First-principles data

Task: estimate the G0W0@ωB97X-D3(BJ)//ωB97X-D3(BJ) result for gaseous P2H4 (name: diphosphane) (remark: not checked against measurements).
Answer: binding energy of occupied level 6 (counted from the highest, with levels of like energy grouped) 21.7 eV